{"compound": "monoclinic BaCaAg₂AsP", "space_group": "C2/m, #12", "method": "optB88-vdW", "remark": "doubtful: it includes the strain energy of another functional's geometry", "energy of mixing from BaCaAg2As2 and BaCaAg2P2 in the P-3m1 structure [meV/atom]": 1.943}
{"compound": "Ba2Ca2Ag4AsP3", "space_group": "Cm", "method": "optB86b-vdW", "remark": "doubtful: it includes the strain energy of another functional's geometry", "energy of mixing from BaCaAg2As2 and BaCaAg2P2 in the P-3m1 structure [meV/atom]": 2.354}